First-principles data

When interstitial Cu in α-Al2O3 (space group R-3c) (charge +3, spin 1, about S6 symmetry, nucleus: Al with 6 O at 1.80 to 2.11 Å, 2.85 Å from the atom with the most spin, mean of 6 alike) is calculated with r2SCAN on HSE06 geometries, the quadrupole coupling constant CQ(²⁷Al) is -2.87 MHz and the Voronoi spin population of the atom is -0.002 electrons.

We ran DD-PBE0 on HSE06 geometries on C_N–H_i in aluminum nitride (charge +1, spin 1/2, about Cs symmetry, nucleus: Al with 3 N at 1.87 to 1.88 Å and 1 C at 2.00 Å, 2.0 Å from the atom with the most spin) and found that its quadrupole coupling constant CQ(²⁷Al) is 7.57 MHz and its Voronoi spin population of the atom is -0.003 electrons.